Al4TeSe2S (Pm) by rVV10 → orientationally averaged effective hole mass (harmonic average) 0.412 m0, Hill shear modulus 15.69 GPa, E_VRH 39.85 GPa, νH 0.270